DFT results

compound	symmetry	system	method	remark	result
trigonal AlB2N3	No. 156	(11-20)-plane biaxial strain: +2%, cell clamped out of plane	PET-OMAD-S (machine-learned potential)	-	energy difference ΔE with respect to the unstrained lattice 13.16 meV atom⁻¹; average of the two in-plane principal stresses (tension taken as positive) 13.65 GPa
trigonal ordered Ti0.8Zr0.2SSe	No. 156	-	r2SCAN+rVV10	without LO-TO splitting	top zone-centre optical mode 365 cm-1